DFT results

1. gas-phase reaction SbH2Et → SbH3 + C2H4: transition-state theory on ωB97M(2)//PBE0-D3(BJ) (remark: not checked against measurements) log10 of the high-pressure rate constant in s⁻¹ (200 °C) -15.3, log10 of the high-pressure rate constant in s⁻¹ (300 °C) -10.2, log10 of the high-pressure rate constant in s⁻¹ (400 °C) -6.6
2. reaction PF* → F* + P* on CoAl(110): non-spin-polarized r²SCAN+rVV10//rev-vdW-DF2 (remark: the same calculation in rev-vdW-DF2 missed its lab check; these minima needn't be the lowest) forward barrier from the local minimum just before the transition state 0.340 eV, reverse barrier from the local minimum just after the transition state 0.753 eV
3. gaseous SiF3(NSi2H6), NSi2H6: disilylamido: PBE0-D3(BJ) dipole moment 2.11 D, HOMO energy -8.49 eV, calculated HOMO-LUMO gap 7.78 eV, zero-point energy 176.4 kJ/mol, standard entropy at 298 K 415 J/(mol K), harmonic wavenumber of the strongest infrared band 915 cm-1
4. substitutional Cd at the Σ5(210)[001] symmetric tilt grain boundary in fcc Al, 0 K tensile test normal to the GB at fixed cross section, one Cd solute per 0.18 nm² of GB, bicrystal model with 32 sites, 4.0 Å smallest width and 15 Å GB spacing, elongation relative to the clean bicrystal, tension positive: DFT-r2SCAN normal stress (at 0% strain) -3.1 GPa, normal stress (at 3% strain) 0.8 GPa, normal stress (at 6% strain) 3.8 GPa, normal stress (at 9% strain) 6.0 GPa, normal stress (at 12% strain) 7.5 GPa, normal stress (at 13.5% strain) 8.0 GPa
5. amorphous WO3 with 4.1 OH per nm² (a model of tungsten's native oxide), reaction O-H* + HfCpCl3 → O-Hf(C5H5)Cl2* + HCl (HfCpCl3 = trichloro(cyclopentadienyl)hafnium), 1.46 nm² cell: rev-vdW-DF2//r²SCAN+rVV10 (remark: not checked against measurements; one patch of a glass that a learned potential made) reaction energy (from the separated reactants to the adsorbed products) -0.61 eV, reaction energy (from the separated reactants to the separated products) -0.55 eV, desorption energy of the gaseous product 0.06 eV
6. N(CH3)2* dissociation to CH3NCH2* + H* over the Ru/Si-terminated CsCl-type RuSi(110) slab: RPBE//rev-vdW-DF2 activation barrier from the adsorbed reactant 0.89 eV
7. gas-phase reaction MoCp2 + HOSiH2OSiH2OH → MoH(OSiH2OSiH2OH)Cp2, second reactant: a molecular model of a pair of neighbouring silanols; surface modeled: silica: ωB97M-V//ωB97X-D3(BJ) Eckart tunneling factor at the highest transition state (100 °C, singlet path) 2.7, Eckart tunneling factor at the highest transition state (200 °C, singlet path) 1.9, Eckart tunneling factor at the highest transition state (300 °C, singlet path) 1.5, Eckart tunneling factor at the highest transition state (400 °C, singlet path) 1.4
8. gaseous MgCl, name: magnesium monochloride: binary-encounter-Bethe (BEB) theory on Hartree-Fock orbitals with an ωB97M-V threshold (remark: not checked against measurements) electron-impact ionization rate coefficient (Maxwellian electrons, kT = 2 eV) 6.8e-16 m³/s, electron-impact ionization rate coefficient (Maxwellian electrons, kT = 3 eV) 3.7e-15 m³/s, electron-impact ionization rate coefficient (Maxwellian electrons, kT = 5 eV) 1.7e-14 m³/s, electron-impact ionization rate coefficient (Maxwellian electrons, kT = 10 eV) 6.7e-14 m³/s